Ga₂MgSe₂STe in P1 by r2SCAN (remark: doubtful) -> hole effective mass mh* harmonically averaged over directions 0.497 m_e
GaSc₃N in Pm3̄m by r2SCAN -> DOS near EF (about ±0.2 eV) 0.439 states/eV per atom, ħω_p (directional average) 3.095 eV, ⟨ρλ⟩ (orientational average) 19.37 10⁻¹⁶ Ω m²
AgNO₃ in R3̄c, applied [0001]–[112̄0] shear of +4.5% by r2SCAN -> energy difference ΔE with respect to the unstrained lattice 0.932 meV atom⁻¹, τ_shear 0.507 GPa
V₄MoSc in F4̄3m by optB88-vdW (remark: doubtful: the average over energy may be far from the value at the Fermi level itself, and can even change the other way) -> DOS near EF (about ±0.2 eV) 1.859 states/eV per atom
ordered Mg₀.₈Zn₀.₂S in I4/m by r2SCAN+D3(BJ) -> min. optical phonon freq. at Γ (imag. as negative) 55.27 cm-1, one-third of the trace of the high-frequency dielectric tensor 5.508, direction-averaged n(0) 2.347, birefringence Δn (ne − no) 0.020
Cu₃Ni₂Hf in Cmmm by vdW-DF2 -> DOS near EF (about ±0.4 eV) 0.619 states/eV per atom
SnIrCoMn in Pmmm by PBEsol -> V/N 14.2 Å³/atom
Fe₂MgO₃ in C2/m, at 4.5 GPa by optB88-vdW (remark: not the ground state) -> DOS near EF (about ±0.4 eV) 0.651 states/eV per atom, maximum site-projected spin moment 3.385 μ_B
Y2PtP in Amm2 by r2SCAN -> formation enthalpy -1.49 eV per atom
Ga₂In₃P₂Sb₃ in R3m, -1% [0001] uniaxial strain by r2SCAN -> unit cell dimension a 4.342 Å, length of lattice vector c 52.87 Å, calculated density 5.259 g cm⁻³, average nearest-neighbor distance 2.604 Å, smallest first-neighbour distance of antimony 2.626 Å, longest Sb–neighbour distance in the first coordination sphere 2.806 Å
K2GaH5 in P4/mmm, on the lattice of K2AlH5 by N12 -> calculated lowest direct band-gap energy E_dir 1.808 eV
ordered Hf₂Ge₀.₅Si₀.₅ in I422 by BLYP -> DOS near EF (about ±0.4 eV) 0.493 states/eV per atom
BaAg2Si2 in I4/mmm, on the lattice of BaAg2Ge2 by optB86b-vdW -> DOS near EF (about ±0.2 eV) 0.379 states/eV per atom
ScRu2P2 in I4/mmm by RPA@r2SCAN -> formation enthalpy -0.93 eV per atom
LaTi2PdAu in I4mm by LDA -> DOS near EF (about ±0.2 eV) 1.321 states/eV per atom
Bi₄Ga₄CdSe in R3m by BEEF-vdW -> V/N 33.9 Å³/atom